[MACE-MPA-0 (machine-learned potential)] CdAu2Ni2Ge (P-6m2): E_form = 0.0 eV atom⁻¹
[PBE] ZnMn (Pm-3m) (remark: not the ground state): near-Fermi-level density of states (DOS, window half-width ≈ 0.2 eV) = 0.532 states/eV per atom, Fermi-surface average of v_F = 2.779 10⁵ m/s, max. atomic spin moment m_s = 2.822 Bohr magnetons [measured: Mn0.50Zn0.50 (alloy, β1, CsCl type, Pm-3m): ordered moment 3.4 μB (for Mn, canted, total Mn moment, neutron diffraction)]
[PBE+D3(BJ)] WTaS4 (P-6m2), +1.6% [11-20] uniaxial strain: calculated E_g = 0.0 eV
[PET-OMat-S (machine-learned potential)] Al2GaInP4 (Cm): V/N = 22 Å^3/atom